Computed values

Q: What does PBEsol on HSE06 geometries give for a N atom occupying an O lattice site next to a Nb atom occupying a Zr lattice site in monoclinic ZrO$_2$ (charge -1, spin 1/2, on the O site with 4 Zr at a mean 2.21 Å, about C1 symmetry, nucleus: Zr with 7 O at 2.05 to 2.28 Å, 3.43 Å from the atom with the most spin) (remark: hardly checked against measurements for such a metal; the isotropic part is numerically unsure by about 3 MHz; the isotropic part lacks core polarization)?
A: The a$_{iso}$(⁹¹Zr) is -11.5 MHz.